DFT results

Si(111), with one F on each top Si atom, etch step (*Si)2SiF2 + F(g) → (*Si)SiF3 + *Si• (F• breaking the Si-Si back bond; once the site has reacted with 1 F2), 1.15 nm² cell / r2SCAN+rVV10 (remark: an adsorbed atom starts beneath the surface; the path was followed in a higher electronic state) / change in zero-point energy from the separated reactants to the product 0.07 eV